DFT results

ZnTe, oxygen interstitial migration, path: the lowest for long-range travel, charge -2 by r2SCAN meta-GGA (remark: not checked against measurements) → diffusion barrier 1.86 eV, migration volume (positive if pressure raises the barrier) -13.2 Å^3, biaxial strain sensitivity of the activation energy for migration, (001) plane, tension positive, signed minimum over orientations 25 meV/%, dE_m/dε for in-plane biaxial strain, (001) plane (ε > 0 in tension, max. over orientations) 62 meV/%, smallest signed change in migration barrier per unit tensile strain over all orientations, uniaxial stress along [110] -45 meV/%, upper limit over orientations of the slope of hopping barrier versus tensile strain, uniaxial loading along [110] 70 meV/%
diffusion of the pair of substitutional Sb and a vacancy on Si sites along the (113) twin boundary in C54 TiSi2, with a the shortest axis and c the longest by DFT (PBEsol) (remark: not checked against measurements) → migration barrier Em, [1-10] direction 1.93 eV, migration barrier in the plane, perpendicular to [1-10] 2.51 eV, excess migration barrier over bulk for the easiest direction 0.92 eV, migration barrier in the easiest direction minus the bulk's, plus the segregation energy -1.54 eV
Ni2Si (space group Pnma), lithium diffusion by exchange with a vacancy, on Ni's site, paired with a vacancy of Ni, axes b < a < c by PBEsol on r²SCAN geometries (remark: not checked against measurements; activation energies built on it missed their lab check) → activation energy for migration in the [010] direction 1.43 eV, upper limit of the migration energy within the (001) plane 1.47 eV, upper limit on the migration energy for diffusion in all three dimensions 1.55 eV, highest saddle-point energy for solute jumps, relative to the most stable solute–vacancy pair 1.37 eV
diffusion of the interstitial H along the (114)[1-10] symmetric tilt grain boundary in C11b MoSi2 by RPBE (remark: not checked against measurements) → migration barrier Em, [1-10] direction 0.76 eV, migration barrier Em, [22-1] direction 1.14 eV, excess migration barrier over bulk for the easiest direction 0.40 eV, migration barrier in the easiest direction minus the bulk's, plus the segregation energy -0.41 eV